First-principles data

Task: estimate the PBE result for manganese zinc sulfide (MnZn2S3) (I-4m2, no. 119).
Answer: net magnetic moment 0.00 μB per atom